ScGaAl (space group No. 187), cadmium dopant on a gallium site, 1 out of 12 by DFT (PBEsol) => substitutional energy 0.63 eV
Ir5Rh3 (space group No. 65), neutral rhodium monovacancy (next to 8 Ir and 4 Rh), 32-atom simulation cell, Ir-rich chemical potentials by DFT (r2SCAN) => ΔE_f 1.72 eV
Rb2PdN2O4Cl2 (space group No. 64), sulfur dopant on an oxygen site, 1 out of 16 by DFT (r2SCAN) => calculated largest spacing between adjacent energy levels near the Fermi level 1.586 eV, calculated occupied-unoccupied gap 1.586 eV
KAgC2 (space group No. 123), neutral silver monovacancy, calculated in a cell of 32 atoms by DD-r2SCANH => calculated largest spacing between adjacent energy levels near the Fermi level 2.412 eV, calculated occupied-unoccupied gap 1.484 eV, total magnetic moment per cell 1 Bohr magnetons, largest local magnetic moment (spin contribution) 0.205 Bohr magnetons
(10-10)-oriented Sc3RuCo2Sn3 surface (space group No. 189), thickness t = 6.4 Å by hybrid DFT (HSE06) => workfunction 3.84 eV
NaBiTi2O6 (space group No. 146), neutral bismuth-on-sodium antisite defect, 40-atom host supercell, chemical potentials taken from the elemental phases by DFT (r2SCAN) => ΔE_f 4.34 eV
Zr4NiGa (space group No. 97), neutral nickel-on-zirconium antisite defect, calculated in a cell of 24 atoms by DFT (r2SCAN) => D(E) averaged from about 0.4 eV below to about 0.4 eV above E_F 1.035 states/eV per atom
(010)-oriented CdHgSeTe surface (space group No. 26), thickness t = 7.7 Å by HISS => E_vac − E_VBM 5.70 eV
Zr5TiC6 (space group C2/m), (100) surface, 20.8 Å film by DFT (r2SCAN) => D(E) averaged from about 0.2 eV below to about 0.2 eV above E_F 0.122 states/eV per atom
Pb4SnSe2Te3 (space group Cm) by PET-OMAD-S (machine-learned potential) => G_VRH 23.20 GPa, Young's modulus (Voigt–Reuss–Hill average) 58.99 GPa, VRH Poisson's ratio 0.271, v_L (polycrystal) 3.041 km/s, transverse wave speed c_T in a polycrystalline solid 1.704 km/s, Debye temperature Θ_D from the average sound velocity 179.9 K
HfPt2Se4S2 (space group No. 1) by rev-vdW-DF2 => ρ_calc 8.070 g/cm^3, mean nearest-neighbour (NN) spacing 2.487 Å, S–neighbour distance averaged over the 3 closest atoms 2.464 Å
Ge2As2Te5 (space group No. 164), lutetium dopant on a tellurium site (next to 3 As), 5% Lu doping by r2SCAN+rVV10 => unit-cell parameter a 4.095 Å, c-axis length 16.90 Å, mean dopant–neighbour distance over the 3 closest atoms 2.975 Å, relative change in mean atomic volume -0.589 %